r2SCAN+rVV10 run on low-cristobalite SiO₂(101) with 4.9 single silanol groups per square nanometre, reaction O-SiH2I* + NH3 → O-SiH2(NH2)* + HI (co-reactant's ligand exchange; following O-H* + SiH2I2 → O-SiH2I* + HI; the grafted Si is bonded to one O of the surface), A = 1.63 nm² per surface cell (remark: the saddle covers only part of the step) finished: Bader charge of the reacting O atom at the transition state = -1.45 e, Bader charge of the reacting Si atom at the transition state = 2.91 e, Bader charge of the reacting I atom at the transition state = -0.61 e, Bader charge of the reacting N atom at the transition state = -1.29 e